[r2SCAN meta-GGA] CsSc₂Hf₂N₅ (space group R3̄m): energy of formation = -1.8 eV per atom
[r2SCAN meta-GGA] Mg₃TiNi₂ (space group Fd3̄m): energy of formation = -0.2 eV per atom